Simulation summary

## Rb₃NiH₅ (P4/mbm, No. 127)
DFT (r2SCAN) results
average atomic basin volume of rubidium from Bader analysis: 29.0 Å³
average atomic basin volume of nickel from Bader analysis: 20.7 Å³
average atomic basin volume of hydrogen from Bader analysis: 12.7 Å³

## Na₃Cd₂SbS₆ (C2/m, No. 12)
DFT (r2SCAN) results
average atomic basin volume of sodium from Bader analysis: 9.4 Å³
average atomic basin volume of cadmium from Bader analysis: 16.7 Å³
average atomic basin volume of antimony from Bader analysis: 15.0 Å³
average atomic basin volume of sulfur from Bader analysis: 29.7 Å³

## BaMgZnSn2 (I-4m2)
DFT (r2SCAN) results
average atomic basin volume of barium from Bader analysis: 29.1 Å³
average atomic basin volume of magnesium from Bader analysis: 7.9 Å³
average atomic basin volume of zinc from Bader analysis: 21.6 Å³
average atomic basin volume of tin from Bader analysis: 39.9 Å³

## ZnSn(BO₃)₂ (R3̄, No. 148)
DFT (r2SCAN) results
average atomic basin volume of zinc from Bader analysis: 8.8 Å³
average atomic basin volume of tin from Bader analysis: 9.7 Å³
average atomic basin volume of boron from Bader analysis: 1.5 Å³
average atomic basin volume of oxygen from Bader analysis: 12.5 Å³

## NiPdF₆ (R3̄, No. 148)
r2SCAN+U results
average atomic basin volume of nickel from Bader analysis: 8.5 Å³
average atomic basin volume of palladium from Bader analysis: 10.4 Å³
average atomic basin volume of fluorine from Bader analysis: 12.5 Å³

## Fr₂TlCoF₆ (Immm, No. 71)
r2SCAN+U results
average atomic basin volume of francium from Bader analysis: 37.4 Å³
average atomic basin volume of thallium from Bader analysis: 26.5 Å³
average atomic basin volume of cobalt from Bader analysis: 7.2 Å³
average atomic basin volume of fluorine from Bader analysis: 14.9 Å³

## K₂NiBr₂Cl₄ (I4/mmm, No. 139)
r2SCAN+U+rVV10 results
average atomic basin volume of potassium from Bader analysis: 20.6 Å³
average atomic basin volume of nickel from Bader analysis: 8.7 Å³
average atomic basin volume of bromine from Bader analysis: 31.9 Å³
average atomic basin volume of chlorine from Bader analysis: 27.9 Å³

## La₂Ni₃AuGa₄ (P4̄m2, No. 115)
DFT (r2SCAN) results
average atomic basin volume of lanthanum from Bader analysis: 21.3 Å³
average atomic basin volume of nickel from Bader analysis: 16.6 Å³
average atomic basin volume of gold from Bader analysis: 23.2 Å³
average atomic basin volume of gallium from Bader analysis: 16.6 Å³